With r²SCAN+rVV10, we obtain for wurtzite AlN with Lu on 33.3% of the cation sites (stress-free, one quasi-random Al32Lu16N48 cell) a cell volume divided by the number of cation sites of 24.26 Å³, a c/a ratio of 1.543 and a u_avg (wurtzite internal parameter) of 0.3924.
Calculations on wurtzite-type Al0.75Sc0.25N containing Ge at 6.25% of cation sites and charge-balancing cation vacancies at 2.08% of cation sites (stress-free, Al32Sc12Ge3N48 SQS supercell, one configuration) with r²SCAN+rVV10 yield a cell volume divided by the number of cation sites of 22.57 Å³, a c/a ratio of 1.555 and a u_avg (wurtzite internal parameter) of 0.3926.
Calculations on tetragonal HfO2 (P42/nmc) with Zr on 25% of cation sites in a layer-by-layer filling of adjacent cation planes normal to the polar phase's c axis (Hf24Zr8O64 supercell, zero stress) with r²SCAN+rVV10 yield a cell volume divided by the number of cation sites of 33.12 Å³.
With r²SCAN+rVV10, we obtain for Ge-substituted Hf0.5Zr0.5O2 (monoclinic, P21/c) with a Ge cation fraction of 6.25% (epitaxially strained to the (001) plane of the polar phase at +2% biaxial strain, in its own lowest-energy orientation, single Hf15Zr15Ge2O64 SQS) a cell volume divided by the number of cation sites of 34.70 Å³ and an average in-plane stress (positive = tensile, negative = compressive) of 1.4 GPa.
Calculations on Pbca-phase Hf0.5Zr0.5O2:Al (Al on 6.25% of cation sites) with compensating vacancies on 1.56% and further uncompensated vacancies on 3.12% of O sites (stress-free, Hf15Zr15Al2O61 SQS supercell, one configuration) with r²SCAN+rVV10 yield a cell volume divided by the number of cation sites of 32.72 Å³.
Calculations on AlN (wurtzite), Lu content 16.7% of cation sites ((0001) thin film, -3% epitaxial strain, one Al40Lu8N48 SQS supercell, lowest unconstrained path found for ferroelectric switching of 48 f.u.) with r²SCAN+rVV10 yield a volume per cation site at the transition state of 22.14 Å³, an axial ratio c/a of the saddle-point configuration of 1.699 and a calculated E_gap (at the transition state) of 3.66 eV.
Calculations on Ge-doped polar orthorhombic (Pca2_1) ZrO2 with Ge on 6.25% of the cation sites and uncompensated vacancies on 1.56% of the O sites (cell relaxed to zero stress, single Zr30Ge2O63 SQS, all units switched together through Pbcm, oxygen penetrating the cation planes) with r²SCAN+rVV10 yield a volume per cation site at the transition state of 33.09 Å³ and a calculated E_gap (at the transition state) of 3.10 eV.
Calculations on layered hexagonal (held flat) AlN with Lu on 8.33% of the cation sites (clamped to the wurtzite phase's (0001) plane at +3% biaxial strain, one quasi-random Al44Lu4N48 cell) with r²SCAN+rVV10 yield a cell volume divided by the number of cation sites of 19.80 Å³, a c/a ratio of 1.330 and an average in-plane stress (positive = tensile, negative = compressive) of -13.1 GPa.
With r²SCAN+rVV10, we obtain for (Zn, W)-codoped w-GaN with Zn on 25% and W on 8.33% of cation sites (stress-free, Ga32Zn12W4N48 SQS supercell, one configuration) a cell volume divided by the number of cation sites of 23.46 Å³, a c/a ratio of 1.621 and a u_avg (wurtzite internal parameter) of 0.3758.
With r²SCAN+rVV10, we obtain for polar Pca2₁ ZrO2 with cation-site fractions of 6.25% Sc and 6.25% Nb (zero external stress, single Zr28Sc2Nb2O64 SQS cell, lowest-lying free (unconstrained) switching path found, 32-f.u. cell) a volume per cation site at the transition state of 33.77 Å³ and a calculated E_gap (at the transition state) of 3.74 eV.
Calculations on polar orthorhombic (Pca21) Hf0.5Zr0.5O2 with Mg on 6.25% of the cation sites and compensating vacancies on 3.12% of the O sites ((001) film at +2% biaxial strain, one quasi-random Hf15Zr15Mg2O62 cell) with r²SCAN+rVV10 yield a cell volume divided by the number of cation sites of 34.39 Å³, an avg. polar displacement of anions vs. ideal fluorite lattice sites of 0.229 angstrom and an average in-plane stress (positive = tensile, negative = compressive) of 7.9 GPa.
Calculations on polar o-Hf0.5Zr0.5O2 with 6.25% of the cations replaced by Si ((111) epitaxial film, biaxial strain of -1%, alloy modelled by one Hf15Zr15Si2O64 SQS, spatially uniform switching by oxygen transit through the metal planes, via Pbcm) with r²SCAN+rVV10 yield a volume per cation site at the transition state of 32.67 Å³ and a calculated E_gap (at the transition state) of 4.40 eV.
Calculations on AlN (wurtzite), B content 4.17% of cation sites ((0001) layer under equibiaxial strain of -2%, one Al46B2N48 special quasi-random cell, domain-wall-free polarity inversion through the h-BN-like layered structure) with r²SCAN+rVV10 yield a volume per cation site at the transition state of 18.35 Å³, an axial ratio c/a of the saddle-point configuration of 1.537 and a calculated E_gap (at the transition state) of 4.36 eV.
With r²SCAN+rVV10, we obtain for (Lu, Ta)-codoped t-HfO2 (P42/nmc) with dopants on 6.25% and 6.25% of cation sites, respectively (stress-free, Hf28Lu2Ta2O64 SQS supercell, one configuration) (remark: the tetragonal cell is distorted, and is tetragonal only on average) a cell volume divided by the number of cation sites of 33.21 Å³.
Calculations on Sn-doped polar orthorhombic (Pca2_1) HfO2 with Sn on 3.12% of the cation sites and uncompensated vacancies on 3.12% of the O sites (stress-free, Hf31SnO62 SQS supercell, one configuration) with r²SCAN+rVV10 yield a cell volume divided by the number of cation sites of 33.13 Å³ and an avg. polar displacement of anions vs. ideal fluorite lattice sites of 0.255 angstrom.
Calculations on (Mg, Ti)-codoped w-GaN with Mg on 25% and Ti on 25% of cation sites (0 GPa, one Ga24Mg12Ti12N48 quasirandom supercell, spatially uniform +P to −P switching through P6_3/mmc) with r²SCAN+rVV10 yield a volume per cation site at the transition state of 22.42 Å³, an axial ratio c/a of the saddle-point configuration of 1.294 and a calculated E_gap (at the transition state) of 1.25 eV.
With r²SCAN+rVV10, we obtain for GaN (wurtzite), Sc content 25% of cation sites ((0001) layer under equibiaxial strain of -2%, one Ga36Sc12N48 special quasi-random cell, domain-wall-free polarity inversion through the h-BN-like layered structure) a volume per cation site at the transition state of 22.87 Å³, an axial ratio c/a of the saddle-point configuration of 1.609 and a calculated E_gap (at the transition state) of 2.68 eV.
Calculations on (In, Gd)-codoped w-AlN with In on 4.17% and Gd on 4.17% of cation sites (stress-free, Al44In2Gd2N48 SQS supercell, one configuration) with r²SCAN+rVV10 yield a cell volume divided by the number of cation sites of 21.69 Å³, a c/a ratio of 1.597 and a u_avg (wurtzite internal parameter) of 0.3825.
With r²SCAN+rVV10, we obtain for rs-GaN with 4.17 cation% Ca and 4.17 cation% Si (stress-free, Ga44Ca2Si2N48 SQS supercell, one configuration) a cell volume divided by the number of cation sites of 18.92 Å³.
Calculations on sphalerite-type GaN with Lu occupying 33.3% of the cation sublattice (stress-free, Ga32Lu16N48 SQS supercell, one configuration) with r²SCAN+rVV10 yield a cell volume divided by the number of cation sites of 25.78 Å³.
Calculations on Al0.67Sc0.33N (wurtzite), B content 16.7% of cation sites (zero external stress, single Al24Sc16B8N48 SQS cell, lowest-lying free (unconstrained) switching path found, 48-f.u. cell) with r²SCAN+rVV10 yield a volume per cation site at the transition state of 21.91 Å³, an axial ratio c/a of the saddle-point configuration of 1.573 and a calculated E_gap (at the transition state) of 2.46 eV.
With r²SCAN+rVV10, we obtain for tetragonal (P42/nmc) ZrO2 with Gd on 6.25% of the cation sites, Ge on 3.12% of the cation sites and compensating vacancies on 1.56% of the O sites (stress-free, one quasi-random Zr29Gd2GeO63 cell) a cell volume divided by the number of cation sites of 33.73 Å³.
With r²SCAN+rVV10, we obtain for AlN (wurtzite), Sc content 33.3% of cation sites ((0001)-oriented film at -1% biaxial strain, single Al32Sc16N48 special quasirandom structure) a cell volume divided by the number of cation sites of 22.83 Å³, a c/a ratio of 1.566, a u_avg (wurtzite internal parameter) of 0.3894 and an average in-plane stress (positive = tensile, negative = compressive) of -3.1 GPa.
With r²SCAN+rVV10, we obtain for layered hexagonal (held flat) GaN with Mg on 16.7% of the cation sites and Zr on 16.7% of the cation sites (stress-free, one quasi-random Ga32Mg8Zr8N48 cell) a cell volume divided by the number of cation sites of 23.45 Å³ and a c/a ratio of 1.341.